DFT results

Compound & Space group & Case & Theory & Remark & Result \\
\hline
cubic purple gold & Fm3̄m, no. 225 & Au interstitial & r2SCAN + transition-state theory with r2SCAN vibrations & this method missed its lab check on diffusion in compounds & log10(D_defect / cm² s⁻¹) at 300 °C -13.6 \\
monoclinic gallium(III) oxide & - & O lattice site with three nearest neighbors, two of them tetrahedral Ga & GGA-PBEsol & - & on-site force constant of O along the softest direction 4.6 eV/Å²; intermediate principal value of the onsite force-constant tensor Φ_ii of the oxygen atom 20.7 eV/Å²; O self-force constant along the stiffest principal axis 24.1 eV/Å² \\
SiF₄* dissociation to SiF₃* + F* at the (321) surface of molybdenum & - & - & harmonic transition-state theory on RPBE//rev-vdW-DF2 & the saddle is mainly another motion than the bond's breaking; the reactant is unbound in this method, so this means little & base-10 logarithm of the forward reaction rate constant in s⁻¹ at 200 °C 9.3; base-10 logarithm of the forward reaction rate constant in s⁻¹ at 300 °C 9.8; base-10 logarithm of the forward reaction rate constant in s⁻¹ at 400 °C 10.1 \\
monoclinic ZrO2 & P21/c & vacancy of Zr next to interstitial H, charge -3, atom: Zr with 7 O at 1.95 to 2.38 Å, 3.0 Å from the defect & PBEsol ΔSCF on r2SCAN geometries & such values missed their lab check, which had only other elements & ΔBE(Zr 3d) vs. defect-free bulk -0.81 eV \\